* Ni at the (21-31) twin boundary in hcp Ru, one solute atom per 0.93 nm²: r2SCAN (remark: this method missed its lab check) segregation energy from a substitutional site in bulk Ru (negative if bound) (most stable site) -0.58 eV